Si (silicon), (111) slab, d_slab = 6.3 Å, hydrogen termination | PBEsol | slab thickness between the outermost non-H nuclei: 3.866 Å | minimum interatomic distance excluding H atoms: 2.346 Å
zinc-blende GeSi (110) surface, d_slab = 7.9 Å, hydrogen termination | PBE | slab thickness between the outermost non-H nuclei: 5.884 Å | minimum interatomic distance excluding H atoms: 2.410 Å
hexagonal-diamond germanium (101̄0) surface, d_slab = 13.8 Å, hydrogen termination | PBEsol | slab thickness between the outermost non-H nuclei: 11.43 Å | minimum interatomic distance excluding H atoms: 2.440 Å
4H diamond (C) (P63/mmc), (0001) surface, 16.5 Å film, hydrogen-capped | r2SCAN | slab thickness between the outermost non-H nuclei: 14.96 Å | minimum interatomic distance excluding H atoms: 1.530 Å